Computed values

DFT-r2SCAN gives MoCoP in Pnma an elastic tensor component C11 of 392 GPa, an elastic tensor component C12 of 211 GPa, an elastic tensor component C13 of 175 GPa, an elastic tensor component C22 of 394 GPa, an elastic tensor component C23 of 181 GPa and an elastic tensor component C33 of 467 GPa.
DFT-r2SCAN gives ScZrIn₂ in P4/mmm a bare conduction-electron plasma energy Ep of 4.29 eV, a lowest bare plasma energy over all polarisations of 3.52 eV, an energy of the lowest-lying plasmon of 13.81 eV, an opaque-surface solar absorptance α_sol of 48 %, a fraction of daylight transmitted by a 10-nm-thick film of 26 % and an energy width ΔE of the hyperbolic window of 0.00 eV.
DFT-r2SCAN predicts that Nb₆WPt in I4/mmm has a D(EF) of 0.73 per eV per atom.
DFT-r2SCAN predicts that SrMg9Ga2 in I41/amd has a bare conduction-electron plasma energy Ep of 3.37 eV, a lowest bare plasma energy over all polarisations of 3.15 eV, an energy of the lowest-lying plasmon of 11.15 eV, a −ε′/ε″ (633 nm) of 0.97, an opaque-surface solar absorptance α_sol of 24 % and a fraction of daylight transmitted by a 10-nm-thick film of 17 %.
r2SCAN+U gives Li2CoP2O7 in C2/c a net magnetic moment μ of 0.00 μB per atom.
DFT-HSE06 predicts that Sc₂Br₂Cl in C2/m has a calculated band gap Eg of 1.16 eV.
DFT-r2SCAN gives V₅Ru₄Rh in P4/mmm a mean net atomic charge of V from Bader analysis of 1.12 e, a mean net atomic charge of Ru from Bader analysis of -1.12 e and a mean net atomic charge of Rh from Bader analysis of -1.14 e.
DFT-r2SCAN gives Ta₅Nb₄Ru in P4/mmm an elastic shear modulus of 58.4 GPa, a modulus of elasticity in tension of 160 GPa, a Poisson coefficient of 0.37, a volumetric mass density of 13.1 g/cc, a bulk modulus (K) of 204 GPa and a universal anisotropy index A^U of 0.05.